Calculated properties

Crystal	Case	Theory	Remark	Net Ru growth per cycle (300 °C) [atoms/nm²]
thermal ALD of Ru on Ru(0001) from Ru(dmpd)2, then O2, then NH3	doses: 10 Pa for 2 s then 100 Pa for 10 s then 100 Pa for 10 s, with 5 s purges, dmpd: 2,4-dimethylpentadienyl	a mean-field microkinetic model on RPBE//rev-vdW-DF2 (worse than guessing on published processes)	this model missed its lab check; the model has no sink for the precursor's carbon, so any that stays limits growth; no growth of Ru, with solid RuO2 favoured; that may be false, as this functional puts deposition too far uphill	-0.0096